First-principles data

Ta$_{3}$SbO$_{10}$ (Pm, monoclinic), under uniaxial strain of +1.6% in the [100] direction
functional: TPSS
remark: doubtful
hole eff. mass (directional harmonic avg.): 5.165 m_e

Al$_{3}$P$_{2}$As (P$\bar{3}$m1, trigonal)
functional: DFT (PBEsol)
average volume per atom: 16.7 Å3/atom

titanium vanadium oxide (Ti$_{3}$VO$_{8}$) (C2/m, monoclinic), (100) plane strained biaxially by +0.75%
functional: DFT (PBEsol)
net magnetic moment μ: 0.08 Bohr magnetons per atom

19H-SiC
functional: DFT (PBE)
enthalpy of formation: -0.27 eV/atom
experiment: SiC (cubic, beta, F-43m): formation enthalpy = -65.3 kJ/mol, or -0.338 eV/atom (298.15 K)